Simulation summary

When SnGeSi4C4 in Cm is calculated with PBEsol, the ΔEf is 0.18 eV/atom. When a freestanding sheet of Hf3Ta2Se10 in No. 12 (1 layer) is calculated with optB88-vdW (remark: doubtful: it includes the strain energy of another functional's geometry), the ΔEf is -1.09 eV/atom. We ran optPBE-vdW on Ir5InAl4 in No. 123 (remark: doubtful: it includes the strain energy of another functional's geometry) and found that its ΔEf is -0.77 eV/atom. When RaI4 in No. 2 is calculated with r2SCAN, the ΔEf is -1.41 eV/atom. When NiAu2 in No. 12 is calculated with LDA (remark: doubtful: it includes the strain energy of another functional's geometry), the ΔEf is 0.08 eV/atom. When Ca4Se3 in R-3m is calculated with SevenNet-l3i5 (machine-learned potential), the ΔEf is -1.65 eV/atom. We ran MACE-MPA-0 (machine-learned potential) on La2Mn5B4 in No. 69 and found that its ΔEf is -0.25 eV/atom. When CsRbLi2Br4 in No. 44 is calculated with LDA, the ΔEf is -1.91 eV/atom. We ran vdW-DF-cx on MgZrCo in No. 63 and found that its ΔEf is -0.21 eV/atom. We ran PBEsol on Sc8C2N2SeS3 in No. 12 and found that its ΔEf is -1.70 eV/atom. When CoGa2 in No. 70 is calculated with optPBE-vdW (remark: doubtful: it includes the strain energy of another functional's geometry), the ΔEf is -0.20 eV/atom. When ZnAl2O4 in No. 63 is calculated with r2SCAN, the ΔEf is -2.78 eV/atom. When ZnAl2O4 (cubic, Fd-3m) is measured, the formation enthalpy is -2071.1 kJ/mol (298 K). When CaRu2C2 in No. 139 is calculated with HSE06 (remark: doubtful: it includes the strain energy of another functional's geometry), the ΔEf is 0.07 eV/atom. When Hf3ZrZn2In5 in Pm is calculated with rVV10 (remark: doubtful: it includes the strain energy of another functional's geometry), the ΔEf is -0.14 eV/atom. We ran r2SCAN on KPbBi in No. 186 and found that its ΔEf is -0.37 eV/atom. We ran PBEsol on Zr3Te2Se in No. 155 and found that its ΔEf is -1.11 eV/atom. We ran optB88-vdW on ScAuZnAl in F-43m (remark: doubtful: it includes the strain energy of another functional's geometry) and found that its ΔEf is -0.58 eV/atom. When Mn3Fe4 in No. 107 is calculated with r2SCAN (remark: doubtful: it includes the strain energy of another functional's geometry), the ΔEf is 0.39 eV/atom. When LaZn3Si in I4mm is calculated with MACE-MPA-0 (machine-learned potential), the ΔEf is -0.46 eV/atom. We ran SevenNet-l3i5 (machine-learned potential) on Zr5Zn in No. 123 and found that its ΔEf is -0.08 eV/atom. When Mo3RuGe4 in No. 146 is calculated with LAK (remark: doubtful: it includes the strain energy of another functional's geometry), the ΔEf is -0.06 eV/atom. When MgAl2Se4 in No. 121 is calculated with LDA, the ΔEf is -0.95 eV/atom. We ran r2SCAN on Nb4Cr4Sn in Imm2 (remark: doubtful: the reference from which the result counts may be unsound) and found that its ΔEf is 0.23 eV/atom. When Pd4Au5 in No. 71 is calculated with PBEsol, the ΔEf is -0.08 eV/atom. When HfRhNiZn in No. 119 is calculated with PBEsol, the ΔEf is -0.59 eV/atom. When KSnH in No. 40 is calculated with HSE06, the ΔEf is -0.19 eV/atom. We ran MS2 on Ge3Si2C in No. 8 (remark: doubtful: it includes the strain energy of another functional's geometry) and found that its ΔEf is 0.28 eV/atom. We ran HSE06 on Y4CoIrPd in No. 10 and found that its ΔEf is -0.56 eV/atom. When B19 MoRh in Pmma is calculated with SevenNet-l3i5 (machine-learned potential), the ΔEf is -0.23 eV/atom. When BaIrIn2 in No. 160 is calculated with PBEsol, the ΔEf is -0.28 eV/atom. We ran MACE-MPA-0 (machine-learned potential) on Li2ReBr6 in No. 162 (remark: not the ground state; doubtful: it includes the strain energy of another functional's geometry) and found that its ΔEf is -1.02 eV/atom. We ran rMS-RPBEl on Nb2IrS6 in No. 12 (remark: doubtful: it includes the strain energy of another functional's geometry) and found that its ΔEf is -0.67 eV/atom.